{"formula": "BaZnIn2Al", "sg": "I-4m2", "xc": "r²SCAN", "bare conduction-electron plasma energy Ep [eV]": 4.50, "lowest principal unscreened plasma frequency [eV]": 3.66, "lowest plasmon energy [eV]": 11.00, "−ε′/ε″ (633 nm)": 0.04, "opaque-surface solar absorptance α_sol [%]": 41, "luminous transmittance T_lum for a 10 nm thin film [%]": 19}